DFT results

formula  space group  system  theory  remark  result  lab value
NbW4Mo  P3m1  (11-20) surface, 6.7 Å film  PET-OMAD-S (machine-learned potential)  -  surface formation energy 3.27 J/m2  -
Ta2V2C3 (001) surface  C2/m  10.0-Å-thick slab  r2SCAN  -  mean NN distance 2.019 angstrom; film thickness t from the outermost nuclear positions 8.240 angstrom; shortest interatomic contact 1.900 angstrom  -
orthorhombic LaInO3  Pnma  P substituting for O (4-fold site), 1 in 24  LDA  -  net μ_spin per cell 1 μB; maximum spin magnetic moment on a single atom 0.719 μB  -
CuGa2AsSe2  I-4m2  substitutional Sn on the As site, 1/9 substitution  PET-OMAD-S (machine-learned potential)  -  substitutional energy 1.29 eV  -
PbO  P63mc  Sb substituting for Pb (site 2 of 2), 1 in 16  HSE06  doubtful: it includes the strain energy of another functional's geometry  substitutional energy 0.83 eV  -
Hf2Zr2N3  P-1  neutral Zr vacancy, 28-atom host supercell, chemical potentials taken from the elemental phases  HSE06  doubtful: it includes the strain energy of another functional's geometry  defect formation energy 3.14 eV  -
C54 TiSi2  Fddd  substitutional vanadium on the Si site, 1/24 substitution  PBEsol  -  substitutional energy 1.50 eV  -
ZnTe  R-3m  nanosheet, 1L  PBEsol+D3(BJ)  -  CBM depth below vacuum 4.26 eV  ZnTe (F-43m): electron affinity 3.5 eV (300 K)
CuAsO4  I41md  -  rSCAN  doubtful: it includes the strain energy of another functional's geometry  E_form -0.97 eV atom⁻¹  -
In2Ga2AlP4Sb  Pm  -  vdW-DF2  doubtful: it includes the strain energy of another functional's geometry  E_form -0.26 eV atom⁻¹  -
Ta4Nb5  P-3m1  (10-10) surface, 16.1 Å film  r2SCAN  -  DOS within ~0.2 eV of EF 1.314 states/eV per atom  -
NaBeSb  P63/mmc  (11-20) surface, 6.2 Å film  HSE06  -  mean NN distance 2.553 angstrom; film thickness t from the outermost nuclear positions 4.591 angstrom; shortest interatomic contact 2.254 angstrom  -